Computed values

ωB97M-V/SMD//B3LYP-D4 run on aqueous cleavage of the Si-O bond of Si(OH)3-OAs(OH)2 (a cluster model of arsenic-doped oxide) by OH⁻ with N(CH3)4⁺, 1 M pre-complexed etchant, +3 explicit H2O, associative route, alternative to the lowest route found (remark: this method missed its lab check) finished: ΔG‡(25 °C, largest rise from reactants or any earlier minimum) = 53.5 kJ mol⁻¹
PBE0-D3(BJ)/SMD//B3LYP-D4 run on aqueous cleavage of the Si-H bond of Si(OH)-H on an edge of a ten-atom cage cut from silicon and capped with H, as on a (100) face (a cluster model of silicon) by acid hydrolysis with H3O⁺, 1 M etchant, +3 explicit H2O, direct reaction, no adduct formed (remark: this method missed its lab check; probably too high, as the hydronium must stay beside the bond) finished: ΔG‡(25 °C, largest rise from reactants or any earlier minimum) = 111.6 kJ mol⁻¹, decadic logarithm of the Eyring–Polanyi rate per bond in s⁻¹ at 25 °C with etchant at 1 mol dm⁻³ = -6.8
LC-ωPBE-D3(BJ)/SMD//B3LYP-D4 run on H₃PO₄-promoted hydrolytic cleavage of the Si–O bond of Si(OH)₃-OSi(NH₂)₃ (a cluster representing silicon oxynitride) in water, microsolvated by 3 extra waters, 1 mol/L etchant, associative route, not the most favorable path found (remark: this method missed its lab check) finished: ΔG‡(25 °C, largest rise from reactants or any earlier minimum) = 80.8 kJ mol⁻¹
r2SCAN-D4/SMD//B3LYP-D4 run on the aqueous cleavage of the Si-O bond of Si(OSiH3)2(OH)-OSiH3 (a cluster model of SiO2) by NH2O⁻, 3 further explicit waters, etchant at 1 mol/L, an alternative to the lowest path found, associative path (remark: this method missed its lab check) finished: ΔG‡(25 °C, largest rise from reactants or any earlier minimum) = 82.4 kJ mol⁻¹
LC-ωPBE-D3(BJ)/SMD//B3LYP-D4 run on aqueous oxidation of the Si-H bond of Si-H on the dimer of a nine-atom cage cut from Si(100) and capped with H (a cluster model of silicon) by H2O2 with HCl, 3 extra waters included explicitly, relative to the preassociated etchant at 1 M, single-step oxidation path (remark: this method missed its lab check) finished: ΔG‡(25 °C, largest rise from reactants or any earlier minimum) = 154.8 kJ mol⁻¹, log10 of the pseudo-first-order Eyring rate constant per bond in s⁻¹ at 25 °C and 1 mol/L preassociated etchant = -14.3
r2SCAN-D4/SMD//B3LYP-D4 run on Ti–O bond cleavage in Ti(OH)F₂-OTi(OH)₃ (a cluster model of TiO₂) by HF in aqueous solution, 1 M etchant, 3 more waters treated explicitly, bond from the metal to the incoming group forms first (remark: this method missed its lab check; rough, as its top isn't a saddle; the metal has fewer neighbors than in many solids, so may react far more easily than its film; the metal may hold too few waters; ωB97M-V's barriers on metals are below measured ones; forms with a further bridge, which can be much lower, were left out) finished: ΔG‡(25 °C, largest rise from reactants or any earlier minimum) = 73.9 kJ mol⁻¹, decadic logarithm of the Eyring–Polanyi rate per bond in s⁻¹ at 25 °C with etchant at 1 mol dm⁻³ = -0.2
ωB97M-V/SMD//B3LYP-D4 run on aqueous-phase H₂O₂ oxidation of the Si(SiH₃)(OH)₂-SiH₃ cluster model of Si at its Si-Si bond, 1 further explicit water, etchant at 1 mol/L, an alternative to the lowest path found, one-step oxidation (remark: this method missed its lab check) finished: ΔG‡(25 °C, largest rise from reactants or any earlier minimum) = 120.8 kJ mol⁻¹
ωB97M-V/C-PCM//B3LYP-D4 run on Si–O bond cleavage in Si(GeH₃)₃-OH (a cluster model of SiGe) by H₃PO₄ in aqueous solution, 1 M etchant, +3 explicit H2O, direct reaction, no adduct formed (remark: this method missed its lab check) finished: ΔG‡(25 °C, largest rise from reactants or any earlier minimum) = 73.5 kJ mol⁻¹, decadic logarithm of the Eyring–Polanyi rate per bond in s⁻¹ at 25 °C with etchant at 1 mol dm⁻³ = -0.1
ωB97M-V/C-PCM//B3LYP-D4 run on aqueous cleavage of the Si-H bond of Si-H at a corner of a ten-atom cage cut from silicon and capped with H, as on a (111) face (a cluster model of silicon) by water (helped by H3PO4), 3 additional explicit water molecules, 1 M etchant, associative mechanism (remark: this method missed its lab check) finished: ΔG‡(25 °C, largest rise from reactants or any earlier minimum) = 172.7 kJ mol⁻¹, decadic logarithm of the Eyring–Polanyi rate per bond in s⁻¹ at 25 °C with etchant at 1 mol dm⁻³ = -17.5
ωB97M-V/SMD//B3LYP-D4 run on Ta–O bond cleavage in TaO(OH)₂-OTaO(OH)₂ (a cluster model of Ta₂O₅) by H₃PO₄ in aqueous solution, +1 explicit H₂O, etchant 1 mol/L, metal coordinates the incoming group first (remark: this method missed its lab check; the metal has fewer neighbors than in many solids, so may react far more easily than its film; the metal may hold too few waters; ωB97M-V's barriers on metals are below measured ones; forms with a further bridge, which can be much lower, were left out) finished: ΔG‡(25 °C, largest rise from reactants or any earlier minimum) = 64.4 kJ mol⁻¹, decadic logarithm of the Eyring–Polanyi rate per bond in s⁻¹ at 25 °C with etchant at 1 mol dm⁻³ = 1.5
PBE0-D3(BJ)/SMD//B3LYP-D4 run on reaction of H₃O⁺(aq) with the SiO₂ model cluster SiF₃-OSiH₃ that hydrolyzes the Si–O bond, 6 additional explicit water molecules, 1 M etchant, associative mechanism (remark: this method missed its lab check; rough, as its top isn't a saddle; probably too high, as the hydronium must stay beside the bond) finished: ΔG‡(25 °C, largest rise from reactants or any earlier minimum) = 40.9 kJ mol⁻¹, decadic logarithm of the Eyring–Polanyi rate per bond in s⁻¹ at 25 °C with etchant at 1 mol dm⁻³ = 5.6
LC-ωPBE-D3(BJ)/SMD//B3LYP-D4 run on the aqueous oxidation of the Si-Si bond of SiF3-SiH2BH3⁻ (a cluster model of boron-doped silicon) by H2O2, 3 further explicit waters, etchant at 1 mol/L, multistep oxidation (remark: this method missed its lab check) finished: ΔG‡(25 °C, largest rise from reactants or any earlier minimum) = 107.5 kJ mol⁻¹, decadic logarithm of the Eyring–Polanyi rate per bond in s⁻¹ at 25 °C with etchant at 1 mol dm⁻³ = -6.0